Calculated properties

compound & space group & functional & elastic shear modulus [GPa] & E-modulus [GPa] \\
\hline
CsHfO2F & #123 & r2SCAN+rVV10 & 90 & 222 \\
Be2Si3O8 & C2 & DFT (r2SCAN) & 54 & 125 \\
Cu2Mg2CdTe4 & P-3m1 & r2SCAN+rVV10 & 18 & 49 \\
ZnMnTi2O6 & #146 & r2SCAN+U & 79 & 207 \\
Co4Pt & I4/m & DFT (r2SCAN) & 85 & 223 \\
Na3NbO4 & C2/m & r2SCAN+rVV10 & 53 & 129 \\
Mo8O15N & #1 & DFT-PBEsol & 124 & 325 \\
Mn3Co4Ge & #139 & DFT (r2SCAN) & 116 & 293 \\